amorphous SiO₂ surface bearing 4.1 Si-CH₃ groups per square nanometer, etch step (*O)2Si(CH3)2 + HF(g) + H2O(g) → (*O)SiF(CH3)2 + *OH + H2O(g) (HF breaking the Si-O back bond, with H2O as the proton's relay), at the Si that starts bonded to O at 1.64, O at 1.65, C at 1.84 and C at 1.85 Å, whose 1.65 Å bond breaks, 1.45 nm² cell | rev-vdW-DF2//r2SCAN+rVV10 (remark: r2SCAN+rVV10 missed its lab check on barriers; may include the release of crowding strain; one patch of a glass that a learned potential made; one site of one small amorphous model) | transition-state energy (relative to the separated reactants) 0.16 eV | reverse barrier (from the adsorbed products) 0.99 eV